First-principles data

clean W(110), reaction [C4H9S]* + MoO2Cl2 → Cl* + [C4H9S]MoO2Cl at a full inhibitor layer of butanethiol (bound by BuSH → C4H9S* + ½ H2; 6.1 per nm²), less one molecule per cell,, supercell area 1.48 nm², p$_{gas}$ = 10 Pa | transition-state theory on r2SCAN+rVV10 (remark: not checked against measurements; from a constrained structure, not a true saddle; the adsorbed precursor is ionized, so this holds only at about one per cell; the reference layer relaxed to a lower form; the top may be a constrained point on the way into the layer; with estimated vibrations) | log10 of the prefactor of the reaction from the adsorbed state in s⁻¹ at 400 °C: 12.2 | log10 of the forward rate constant from the adsorbed state (s⁻¹) at 400 °C: 7.7
clean TiN(100), reaction Ru(cymene)(chd) → Ru(chd)* + cymene* (Ru(cymene)(chd) = (1,3-cyclohexadiene)(p-cymene)ruthenium) at a full inhibitor layer of bis(dimethylamino)dimethylsilane (bound by SiMe2(NMe2)2 → SiC4H12N* + C2H6N*; 1.1 per nm²), supercell area 1.78 nm², p$_{gas}$ = 10 Pa | transition-state theory on r2SCAN+rVV10 (remark: not checked against measurements; from a constrained structure, not a true saddle; its electronic state is in doubt; with estimated vibrations) | log10 of the prefactor of the reaction from the adsorbed state in s⁻¹ at 250 °C: 12.6 | log10 of the forward rate constant from the adsorbed state (s⁻¹) at 250 °C: -35.3
a-HfO$_{2}$ slab with 6.7 surface OH per nm², reaction Hf(NMe2)4 → HfC8H24N4(H)* (in which the surface's O-H bond parts, with what it took from the surface in brackets; Hf(NMe2)4 = tetrakis(dimethylamido)hafnium) at a full inhibitor layer of HCOOH (bound by HCOOH + OH* → CHO2* + H2O; 6.7 per nm²), less one molecule per cell,, supercell area 1.19 nm², p$_{gas}$ = 10 Pa | transition-state theory on r2SCAN+rVV10 (remark: not checked against measurements; an unconfirmed saddle; one patch of a glass that a learned potential made; with estimated vibrations) | log10 of the prefactor of the reaction from the adsorbed state in s⁻¹ at 250 °C: 14.6 | log10 of the forward rate constant from the adsorbed state (s⁻¹) at 250 °C: 4.6
bare Cu(111), reaction Ir(MeCp)(chd) → Ir(MeCp)* + chd* (Ir(MeCp)(chd) = (1,3-cyclohexadiene)(methylcyclopentadienyl)iridium), 0.88 nm² cell, gas at 10 Pa | transition-state theory on r2SCAN+rVV10 (remark: this method missed its lab check on sticking probabilities; with estimated vibrations) | log10 of the prefactor of the reaction from the adsorbed state in s⁻¹ at 250 °C: 12.8 | log10 of the forward rate constant from the adsorbed state (s⁻¹) at 250 °C: 3.4
bare cubic TaN(100), distorted, reaction Mo(C6H6)2 → C12H11Mo* + H* (by C-H scission, on the surface's metal atoms), 1.54 nm² cell, gas at 10 Pa | transition-state theory on r2SCAN+rVV10 (remark: this method missed its lab check on sticking probabilities; a lower, reacted state exists; a structure isn't fully relaxed; the ideal slab's distortion is peculiar to this cell; the saddle may be that of another motion; with estimated vibrations) | log10 of the prefactor of the reaction from the adsorbed state in s⁻¹ at 250 °C: 11.9 | log10 of the forward rate constant from the adsorbed state (s⁻¹) at 250 °C: -5.6
(110) face of silicon in which every outermost atom carries one hydrogen atom, reaction Si-H* + Si3H8 → Si-SiH2(SiH3)* + SiH4, supercell area 1.25 nm², p$_{gas}$ = 10 Pa | transition-state theory on r2SCAN+rVV10 (remark: this method missed its lab check on sticking probabilities; with estimated vibrations) | log10 of the prefactor of the reaction from the adsorbed state in s⁻¹ at 250 °C: 11.6 | log10 of the forward rate constant from the adsorbed state (s⁻¹) at 250 °C: -11.1
clean Ru(0001), reaction [C4H9Si]H* + Ru(EtCp)2 → [C4H9Si]Ru(EtCp)* + EtCpH (Ru(EtCp)2 = bis(ethylcyclopentadienyl)ruthenium) at a full inhibitor layer of butylsilane (bound by SiH3(nBu) → SiC4H10* + H2; 6.3 per nm²), supercell area 1.57 nm², p$_{gas}$ = 10 Pa | transition-state theory on r2SCAN+rVV10 (remark: not checked against measurements; from a constrained structure, not a true saddle; the reference layer relaxed to a lower form; with estimated vibrations) | log10 of the prefactor of the reaction from the adsorbed state in s⁻¹ at 250 °C: 12.8 | log10 of the forward rate constant from the adsorbed state (s⁻¹) at 250 °C: -89.9
clean NiAl(110), reaction Ru(EtCp)2 → Ru(EtCp)* + EtCp* (Ru(EtCp)2 = bis(ethylcyclopentadienyl)ruthenium), supercell area 0.92 nm², p$_{gas}$ = 10 Pa | transition-state theory on r2SCAN+rVV10 (remark: this method missed its lab check on sticking probabilities; a lower path may exist; crowded by its periodic images; with estimated vibrations) | log10 of the prefactor of the reaction from the adsorbed state in s⁻¹ at 250 °C: 12.7 | log10 of the forward rate constant from the adsorbed state (s⁻¹) at 250 °C: -5.5
amorphous Al$_{2}$O$_{3}$ (7.2 OH per nm²) after chemisorption of CoCp2 as O-Co(C$_{5}$H$_{5}$)* at O-H* sites with release of CpH, reaction Co(C5H5)* + H2 → CoH(C5H5)* + H* (with that H on an atom that held the fragment), supercell area 1.11 nm², p$_{gas}$ = 10 Pa | transition-state theory on r2SCAN+rVV10 (remark: not checked against measurements; includes a rearrangement of the surface; one patch of a glass that a learned potential made; the precursor's own reaction is doubtful; the reference surface isn't in its lowest form; the slab has a lower form; with estimated vibrations) | log10 of the prefactor of the reaction from the adsorbed state in s⁻¹ at 250 °C: 12.4 | log10 of the forward rate constant from the adsorbed state (s⁻¹) at 250 °C: 9.1
amorphous TiO2 with 4.1 OH per nm², carrying the product of O-H* + Ru(EtCp)(NC4H4) → O-Ru(EtCp)* + pyrrole, reaction Ru(EtCp)* + H2 → RuH(EtCp)* + H* (with that H on an atom that held the fragment), 1.46 nm² cell, gas at 10 Pa | transition-state theory on r2SCAN+rVV10 (remark: not checked against measurements; one patch of a glass that a learned potential made; with estimated vibrations) | log10 of the prefactor of the reaction from the adsorbed state in s⁻¹ at 250 °C: 14.5 | log10 of the forward rate constant from the adsorbed state (s⁻¹) at 250 °C: 1.8
amorphous SiO2 with 4.1 OH per nm², reaction O-[C3H9Si]* + Ir(MeCp)(chd) → O-Ir(chd)* + [C3H9Si]MeCp (Ir(MeCp)(chd) = (1,3-cyclohexadiene)(methylcyclopentadienyl)iridium) at a full inhibitor layer of (dimethylamino)trimethylsilane (bound by SiMe3(NMe2) + H* → SiC3H9* + C2H7N; 2.8 per nm²), less one molecule per cell,, 1.45 nm² cell, gas at 10 Pa | transition-state theory on r2SCAN+rVV10 (remark: not checked against measurements; from a constrained structure, not a true saddle; one patch of a glass that a learned potential made; the slab has a lower form; with estimated vibrations) | log10 of the prefactor of the reaction from the adsorbed state in s⁻¹ at 250 °C: 12.7 | log10 of the forward rate constant from the adsorbed state (s⁻¹) at 250 °C: -19.8
model native oxide of Mo: a-MoO$_{3}$, 4.1 OH nm⁻², reaction Ru(EtCp)2 → C14H17Ru* + H* (by C-H scission; Ru(EtCp)2 = bis(ethylcyclopentadienyl)ruthenium) at a full inhibitor layer of ethanol (bound by EtOH + OH* → C2H5O* + H2O; 3.4 per nm²), supercell area 1.46 nm², p$_{gas}$ = 10 Pa | transition-state theory on r2SCAN+rVV10 (remark: not checked against measurements; a structure isn't fully relaxed; from a constrained structure, not a true saddle; its electronic state is in doubt; may be too low, as electrons probably enter the slab's coarsely sampled conduction band; one patch of a glass that a learned potential made; the reference layer relaxed to a lower form; the true top may be higher; with estimated vibrations) | log10 of the prefactor of the reaction from the adsorbed state in s⁻¹ at 250 °C: 13.6
clean Mo(110), reaction [C3H4F3S]* + MoO2Cl2 → Cl* + [C3H4F3S]MoO2Cl at a full inhibitor layer of CF3C2H4SH (bound by CF3C2H4SH → C3H4SF3* + ½ H2; 5.9 per nm²), supercell area 1.54 nm², p$_{gas}$ = 10 Pa | transition-state theory on r2SCAN+rVV10 (remark: not checked against measurements; from a constrained structure, not a true saddle; the top may be a constrained point on the way into the layer; with estimated vibrations) | log10 of the prefactor of the reaction from the adsorbed state in s⁻¹ at 400 °C: 11.8 | log10 of the forward rate constant from the adsorbed state (s⁻¹) at 400 °C: -13.0
(0001) surface of wurtzite CoO bearing 5.7 bridging OH groups per square nanometre, representing cobalt native oxide, reaction Ru(cymene)(chd) → Ru(cymene)* + chd (Ru(cymene)(chd) = (1,3-cyclohexadiene)(p-cymene)ruthenium), supercell area 1.40 nm², p$_{gas}$ = 10 Pa | transition-state theory on r2SCAN+rVV10 (remark: this method missed its lab check on sticking probabilities; a higher saddle may lie on the way; a lower path may exist; the saddle covers only part of the step; with estimated vibrations) | log10 of the prefactor of the reaction from the adsorbed state in s⁻¹ at 250 °C: 13.9 | log10 of the forward rate constant from the adsorbed state (s⁻¹) at 250 °C: -3.9
clean Co(0001), reaction [C4H10O3P]* + Ru(tmm)(CO)3 → [C4H10O3P]Ru(tmm)(CO)2* + CO (Ru(tmm)(CO)3 = tricarbonyl(trimethylenemethane)ruthenium) at a full inhibitor layer of butylphosphonic acid (bound by BuPO3H2 → PC4H10O3* + ½ H2; 5.4 per nm²), supercell area 1.47 nm², p$_{gas}$ = 10 Pa | transition-state theory on r2SCAN+rVV10 (remark: not checked against measurements; a structure isn't fully relaxed; from a constrained structure, not a true saddle; with estimated vibrations) | log10 of the prefactor of the reaction from the adsorbed state in s⁻¹ at 250 °C: 12.5 | log10 of the forward rate constant from the adsorbed state (s⁻¹) at 250 °C: -49.4